crystal, symmetry, case, method, remark, result, expt.
YRu2P2, I4/mmm, -, vdW-DF, without LO-TO splitting, top zone-centre optical mode 393 cm-1, -
InScN2, R3m, -, MS2, -, V/N 15.1 Å3/atom, -
LiIn7, P-6m2, on the lattice of LiMg7, DFT-PBEsol, -, N(E) within ~0.2 eV of EF 0.398 states/eV per atom, -
Bi3AlO6, Cm, -, DFT-PBE, -, electron band mass 0.81 m_0, -
HgSO4, F-43m, pressure: 6 GPa, DFT-PBE, -, electron band mass 0.46 m_0, -
CuAlO2, P4mm, -, DFT-PBEsol, -, N(E) within ~0.2 eV of EF 0.288 states/eV per atom; average electron speed at the Fermi level 1.779 10⁵ m/s, -
In3Au, Fm-3m, -, PET-OMat-S (machine-learned potential), -, single-crystal elastic constant C11 50.30 GPa; single-crystal elastic constant C12 52.55 GPa; single-crystal elastic constant C44 -12.62 GPa, -
FePtNi2, Cmmm, -, WC, -, N(E) within ~0.2 eV of EF 1.029 states/eV per atom; average electron speed at the Fermi level 2.803 10⁵ m/s; spin polarization near the Fermi level -62.09 %; largest on-site spin moment 2.992 Bohr magnetons, -
AlBBi2, R3m, pressure: 3 GPa, DFT-PBEsol, -, lattice parameter along the a axis 4.070 Å; cell parameter along the c axis 20.77 Å; calculated density 7.619 g/cm3; average nearest-neighbor distance 2.438 Å; avg. NN distance at the Bi site (4 neighbors) 2.535 Å, -
high tridymite (SiO2), -, pressure: 2 GPa, GLLB-SC, -, electron band mass 0.63 m_0, "SiO2 (amorphous): electron mass = 0.5 m_e (film, tunnelling effective mass, thermally grown thin oxide, Fowler-Nordheim tunnelling)"
In3GaTeSe3, Cm, -, LAK, -, directional harmonic mean hole mass ⟨1/mh*⟩⁻¹ 0.243 m_0, -
Al12As9SbP2, Pm, -, GFN1-xTB (tight binding), -, V/N 21.8 Å3/atom, -